Calculations on the initial uptake of MoCl5 after the inhibitor methanethiol (100 Pa; a layer with a one-molecule gap in each cell wherever it stays) on pristine TiN(100) against an amorphous SiO2 surface carrying 4.1 OH groups per nm² (precursor at 10 Pa) with transition-state theory on optB88-vdW//r2SCAN+rVV10 (no better than guessing on published processes) (remark: r2SCAN+rVV10 missed its lab check on sticking probabilities; first steps on ideal surfaces, not a film's selectivity; one patch of a glass that a learned potential made; the slab has a lower form; this approach missed its lab check on selectivity; uptake on SiO2 may be too low; uptake on TiN(100) is rough) yield a decimal log of the ratio of uptake rates on TiN(100) and on SiO2 at 250 °C of -0.1.